DFT results

1. α-cristobalite SiO2(101) with 4.9 single silanols per nm², Se atom (in C5H14OSbSeSi; bonded to Si and Sb) of the adsorbed product of the step O-Sb(OEt)2* + Se(SiMe3)2 → O-Sb(OEt)(Se(SiMe3))* + SiMe3(OEt) (earlier: Sb(OEt)3 binds at O-H and loses OEt as EtOH), coverage 0.61 per nm²: r2SCAN ΔSCF on r2SCAN+rVV10 geometries (remark: its lab check passed, but had no case like this; its calibration, in a metal, may not carry over; the product may have lower forms; less sure, as electrons probably drifted into a level that the hole pulls down) BE(Se 3d5/2) relative to E_vac of the surface prior to adsorption (single-line experimental calibration) 59.86 eV